CoC4N2H8O4 [C2/m]; rVV10; enthalpy of formation: -0.59 eV per atom